Computed values

[r2SCAN+rVV10 with HSE06 band edges] TiO2 (001) (anatase structure)/Ir (001) interface: n-SBH = 0.708 eV
[r2SCAN+rVV10] Nb2Se (100)/Ag2GeO3 (001) stack (remark: this method failed a lab check: work of separation): work of separation = 2.13 J m-2
[r2SCAN+rVV10] Dy (10-10)/hexagonal NbN (10-10) stack: work of separation = 3.36 J m-2, closest atomic contact across the interface = 2.16 Å, work function difference (Dy minus NbN) = -2.11 eV
[r2SCAN+rVV10 with HSE06 band edges] Pd3Sn (100) on tetragonal BaTiO3 (100) (remark: this method failed a lab check: a barrier's change between two metals on one substrate): n-SBH = 0.596 eV, p-SBH = 2.69 eV
[r2SCAN+rVV10] bilayer TaOsTe4: normal traction–separation stiffness = 43.4 GPa/nm, k_s = 22.2 GPa/nm, vertical distance between the layers' facing surface atoms = 2.67 Å
[r2SCAN+rVV10 with HSE06 band edges] film of NaMgF3 (010) on GaAs (110): VBO (NaMgF3 − GaAs) = -5.71 eV, CBO (NaMgF3 − GaAs) = 2.59 eV
[r2SCAN+rVV10 with HSE06 band edges] film of AgSbF6 (110) on InGaP2 (112) [zincblende (110)]: VBO (AgSbF6 − InGaP2) = -2.17 eV, CBO (AgSbF6 − InGaP2) = -0.610 eV
[r2SCAN+rVV10 with HSE06 band edges] 2D heterostructure PtSe2/MgPSe3 (remark: this method failed a lab check: barrier for holes): VBO (MgPSe3 − PtSe2) = -0.791 eV
[r2SCAN+rVV10] Nb(110) on N-ended Ti3AlN(111) (antiperovskite structure): work of separation = 4.29 J m-2, work of adhesion (limited to the metal's work of cohesion) = 4.29 J m-2, wetting angle = 43.2 deg, equilibrium interfacial distance d_0 = 1.33 Å
[r2SCAN meta-GGA] MoNb on amorphous Al2O3 (remark: a learned potential made the glass): work function of the separated electrode = 3.87 eV, unrelaxed W_sep = 2.63 J m-2
[r2SCAN+rVV10] Al (111)/MgTe (11-20) stack: closest atomic contact across the interface = 2.81 Å, interface dipole potential step ΔV = -0.435 eV
[r2SCAN+rVV10] I4/mmm Gd2BiO2(103) on Pm-3m HoHg(110): work of separation = 1.61 J m-2, closest atomic contact across the interface = 2.16 Å, work function difference (Gd2BiO2 minus HoHg) = 0.140 eV